* zirconium-copper metallic glass (65 at.% Zr and 35 at.% Cu): r2SCAN (remark: a learned potential made the glass) Kubo-Greenwood resistivity at 300 K 157 uOhm cm
* amorphous silicon-antimony-selenium (15 at.% Si, 30 at.% Sb and 55 at.% Se): r²SCAN+rVV10 (remark: a learned potential made the glass) mass density 4.502 g/cc, modulus of elasticity 18.694 GPa, average coordination number 2.653, mean bond length ⟨d⟩ 2.524 angstrom, formation energy E_f -0.238 eV/atom
* a-Ti-W-Si-O (cation ratio Ti:W:Si = 67:24:9): r²SCAN+rVV10 (remark: a learned potential made the glass) Born effective charge averaged over O atoms -2.38 e, Born effective charge averaged over Si atoms 4.12 e, Born effective charge averaged over Ti atoms 5.20 e, Born effective charge averaged over W atoms 6.13 e
* amorphous Hf85Y15 oxide: r²SCAN with HSE06's shift (remark: a learned potential made the glass) theoretical Tauc gap 5.431 eV, index of refraction at 633 nm 2.080
* amorphous Sn80Si20 oxide: r²SCAN+rVV10 (remark: a learned potential made the glass) mass density 5.682 g/cc, modulus of elasticity 107.110 GPa, average cation coordination number 5.463, mean bond length ⟨d⟩ 2.001 angstrom, formation energy E_f -1.945 eV/atom
* amorphous Sb39Ge28Se33: r²SCAN+rVV10 (remark: a learned potential made the glass; this method failed its lab check; its conductivities tend to be low) Allen–Feldman (AF) thermal conductivity at T = 300 K 0.176 W/mK, thermal diffusivity α at 300 K 0.127 mm²/s
* a-(Ti0.39Hf0.37Zr0.24)O2: r²SCAN+rVV10 (remark: a learned potential made the glass; this method failed its lab check; its conductivities tend to be low) Allen–Feldman thermal conductivity κAF at T = 600 K 1.09 W/mK
* a-La2Si2O7, chlorine in an interstitial position (Cl_{i}), site-averaged: HSE06 (remark: this method failed its lab check; a learned potential made the glass) U_eff (q = 0) -0.74 eV
* a-SiN0.25 (ρ = 2.373 g/cm³): r²SCAN+rVV10 (remark: a learned potential made the glass) specific heat capacity in the harmonic approximation at 500 K 0.869 J/g·K, specific heat capacity in the harmonic approximation at 600 K 0.901 J/g·K
* amorphous Ge28Te48Se24: r²SCAN+rVV10 (remark: a learned potential made the glass) mass density 5.02 g/cc
* amorphous Sc-doped SiO2 (18 cation % Sc): a learned potential mass density 2.371 g/cc, atomic number density 67.360 atoms/nm³, average cation coordination number 4.215
* a-Ti-Lu-Zr-O (cation ratio Ti:Lu:Zr = 48:40:12): r²SCAN+rVV10 (remark: a learned potential made the glass; this method failed its lab check; its conductivities tend to be low) Allen–Feldman thermal conductivity κAF at T = 100 K 0.391 W/mK, Allen–Feldman thermal conductivity κAF at T = 150 K 0.562 W/mK, Allen–Feldman thermal conductivity κAF at T = 200 K 0.692 W/mK, Allen–Feldman thermal conductivity κAF at T = 250 K 0.788 W/mK, Allen–Feldman thermal conductivity κAF at T = 400 K 0.943 W/mK, Allen–Feldman thermal conductivity κAF at T = 500 K 0.991 W/mK
* amorphous C80H20 at 2.340 g/cm³: r²SCAN+rVV10 (remark: a learned potential made the glass) specific heat capacity in the harmonic approximation at 500 K 1.40 J/g·K, specific heat capacity in the harmonic approximation at 600 K 1.60 J/g·K
* a-Zn-Mg-Sn-In-O (cation ratio Zn:Mg:Sn:In = 36:27:22:15): r²SCAN+rVV10 (remark: a learned potential made the glass) Born effective charge averaged over In atoms 3.16 e, Born effective charge averaged over Mg atoms 2.07 e, Born effective charge averaged over O atoms -2.04 e, Born effective charge averaged over Sn atoms 3.84 e, Born effective charge averaged over Zn atoms 2.10 e
* a-Si-Mg-O (cation ratio Si:Mg = 64:36): r²SCAN+rVV10 (remark: a learned potential made the glass; this method failed its lab check; its conductivities tend to be low) Allen–Feldman thermal conductivity κAF at T = 600 K 1.16 W/mK
* amorphous germanium-arsenic-tellurium (27 at.% Ge, 19 at.% As and 54 at.% Te): r²SCAN+rVV10 (remark: a learned potential made the glass) specific heat capacity in the harmonic approximation at 500 K 0.240 J/g·K, specific heat capacity in the harmonic approximation at 600 K 0.241 J/g·K
* a-SiO2, substitutional silver impurity at the silicon site (AgSi): HSE06 (remark: this method failed its lab check; a learned potential made the glass; HSE06 spreads holes too much in silica) standard deviation over sites of the 0/-1 transition level above the valence band edge 0.62 eV, standard deviation over sites of the -1/-2 transition level above the valence band edge 0.46 eV
* a-Si:H (49 at.% H, ρ = 1.983 g/cm³): r²SCAN+rVV10 (remark: a learned potential made the glass) specific heat capacity in the harmonic approximation at 100 K 0.344 J/g·K, specific heat capacity in the harmonic approximation at 150 K 0.533 J/g·K, specific heat capacity in the harmonic approximation at 200 K 0.705 J/g·K, specific heat capacity in the harmonic approximation at 250 K 0.846 J/g·K, specific heat capacity in the harmonic approximation at 300 K 0.958 J/g·K, specific heat capacity in the harmonic approximation at 400 K 1.11 J/g·K
* amorphous Zr91Y9 oxide: r²SCAN+rVV10 (remark: a learned potential made the glass) Cahill minimum lattice thermal conductivity at 300 K 1.1 W/mK, κ_min (Cahill-Pohl, high-T limit) 1.3 W/mK, longitudinal sound velocity vl 6.21 km s⁻¹, shear-wave velocity VS 3.24 km s⁻¹
* a-B-Si-O (cation ratio B:Si = 59:41): r²SCAN+rVV10 (remark: a learned potential made the glass) specific heat capacity in the harmonic approximation at 100 K 0.310 J/g·K, specific heat capacity in the harmonic approximation at 150 K 0.459 J/g·K, specific heat capacity in the harmonic approximation at 200 K 0.591 J/g·K, specific heat capacity in the harmonic approximation at 250 K 0.707 J/g·K, specific heat capacity in the harmonic approximation at 300 K 0.809 J/g·K, specific heat capacity in the harmonic approximation at 400 K 0.974 J/g·K
* amorphous W50B37Si8Ta5: r2SCAN (remark: a learned potential made the glass) specific heat capacity in the harmonic approximation at 500 K 0.212 J/g·K, specific heat capacity in the harmonic approximation at 600 K 0.218 J/g·K
* cobalt-boron-phosphorus metallic glass (77 at.% Co, 12 at.% B and 11 at.% P): r2SCAN (remark: a learned potential made the glass) specific heat capacity in the harmonic approximation at 500 K 0.472 J/g·K, specific heat capacity in the harmonic approximation at 600 K 0.480 J/g·K
* a-Ta-Y-Hf-O (cation ratio Ta:Y:Hf = 58:31:11): r²SCAN+rVV10 (remark: a learned potential made the glass) mass density 7.423 g/cc, modulus of elasticity 112.236 GPa, average cation coordination number 6.196, mean bond length ⟨d⟩ 2.107 angstrom, formation energy E_f -3.373 eV/atom
* amorphous germanium-selenium-sulfur (24 at.% Ge, 60 at.% Se and 16 at.% S): r²SCAN+rVV10 (remark: a learned potential made the glass; this method failed its lab check; its conductivities tend to be low) Allen–Feldman thermal conductivity κAF at T = 100 K 0.118 W/mK, Allen–Feldman thermal conductivity κAF at T = 150 K 0.126 W/mK, Allen–Feldman thermal conductivity κAF at T = 200 K 0.129 W/mK, Allen–Feldman thermal conductivity κAF at T = 250 K 0.131 W/mK, Allen–Feldman thermal conductivity κAF at T = 400 K 0.133 W/mK, Allen–Feldman thermal conductivity κAF at T = 500 K 0.134 W/mK